DFT results

formula & functional & remark & ΔE (vs. Pna21 phase) [meV/atom] \\
\hline
rutile-type O$_{2}$Si & rigid-ion Morse (force field) & doubtful & 190.0 \\